Computed values

formula	symmetry	case	functional	remark	result
WMoAl10	P312, no. 149	-	GGA-PBE	-	density of states within about 0.4 eV of the Fermi level 0.198 states/eV per atom
GeSiCSn	P-4m2	neutral Sn-on-Si antisite, 32-atom cell	GGA-PBE	doubtful	density of states within about 0.4 eV of the Fermi level 0.204 states/eV per atom
Bi2Te3-type indium sesquitelluride	R-3m, no. 166	bismuth on the tellurium site (6-fold site), 4.76% Bi doping	PBE+D3(BJ)	-	density of states within about 0.4 eV of the Fermi level 0.371 states/eV per atom
TaNb7N8	Fmm2, no. 42	-	GGA-PBEsol	-	density of states within about 0.4 eV of the Fermi level 0.120 states/eV per atom
W3MoSi8	C2/m, no. 12	-	GGA-PBE	-	density of states within about 0.4 eV of the Fermi level 0.135 states/eV per atom
Ge5Sn2C5	Pm, no. 6	-	GGA-PBEsol	-	density of states within about 0.4 eV of the Fermi level 0.225 states/eV per atom
GaAlNP	R3m, no. 160	silicon on the aluminum site, 1 out of 7	r²SCAN	-	density of states within about 0.4 eV of the Fermi level 0.132 states/eV per atom
La2Pt3AuSn4	Amm2	-	GGA-PBEsol	-	density of states within about 0.4 eV of the Fermi level 0.504 states/eV per atom
WC-type molybdenum mononitride	P-6m2, no. 187	-	r²SCAN	-	density of states within about 0.4 eV of the Fermi level 0.548 states/eV per atom
PdHg2Al	Pm, no. 6	-	r²SCAN	-	density of states within about 0.4 eV of the Fermi level 0.324 states/eV per atom
TaNb4N5	P-6m2, no. 187	neutral tantalum vacancy defect, 40-atom host supercell	GGA-PBEsol	-	density of states within about 0.4 eV of the Fermi level 0.230 states/eV per atom
IrO2	Pa-3	In substituting for Ir, 1 in 8	r²SCAN	-	density of states within about 0.4 eV of the Fermi level 0.588 states/eV per atom
GdY5	Amm2, no. 38	scandium on the gadolinium site, 25% Sc doping	GGA-PBEsol	-	density of states within about 0.4 eV of the Fermi level 1.702 states/eV per atom; spin polarisation near the Fermi level -5.35 %; net spin moment of the cell 23.13 μB; largest spin moment on one atom 7.294 μB
LiPdGa2	Fm-3m, no. 225	-	r²SCAN	-	density of states within about 0.4 eV of the Fermi level 0.221 states/eV per atom
tantalum monophosphide	P-6m2, no. 187	-	revPBE	-	density of states within about 0.4 eV of the Fermi level 0.176 states/eV per atom
C16 Zr2Rh	-	palladium on the rhodium site, 1 out of 8	DFT-LDA	-	density of states within about 0.4 eV of the Fermi level 1.270 states/eV per atom